Crystal  Space group  Functional  Result
Au$_{2}$AgCu  I4/mmm  DFT-r2SCAN  density of states at the Fermi level with spin-orbit coupling 0.26 per eV per atom
WV$_{5}$Si$_{2}$  P$\bar{4}$m2  DFT-r2SCAN  density of states at the Fermi level with spin-orbit coupling 1.14 per eV per atom; cohesive energy including spin-orbit coupling 5.48 eV/atom
ScTaFeCo  F-43m  DFT-r2SCAN  density of states at the Fermi level with spin-orbit coupling 0.43 per eV per atom; cohesive energy including spin-orbit coupling 5.31 eV/atom
antiperovskite AuCa$_{3}$N  -  DFT-r2SCAN  density of states at the Fermi level with spin-orbit coupling 0.38 per eV per atom
TaHg$_{2}$Br$_{5}$  I4mm  r2SCAN+rVV10  density of states at the Fermi level with spin-orbit coupling 0.08 per eV per atom
CuTlTeS$_{3}$  Cmcm  DFT-r2SCAN  density of states at the Fermi level with spin-orbit coupling 0.31 per eV per atom
Sn$_{2}$NbTi$_{5}$  I4/mmm  DFT-r2SCAN  density of states at the Fermi level with spin-orbit coupling 0.70 per eV per atom
Pt$_{3}$PdZr$_{4}$  Pm  DFT-r2SCAN  density of states at the Fermi level with spin-orbit coupling 0.60 per eV per atom
TaSeS$_{2}$  Pnma  DFT-r2SCAN  density of states at the Fermi level with spin-orbit coupling 0.17 per eV per atom
Pa$_{9}$CeO$_{20}$  P$\bar{1}$  DFT-r2SCAN  density of states at the Fermi level with spin-orbit coupling 0.93 per eV per atom
Au$_{4}$Ba$_{7}$O  C2/m  DFT-r2SCAN  density of states at the Fermi level with spin-orbit coupling 0.71 per eV per atom
IrPdB  P21/m  DFT-r2SCAN  density of states at the Fermi level with spin-orbit coupling 0.33 per eV per atom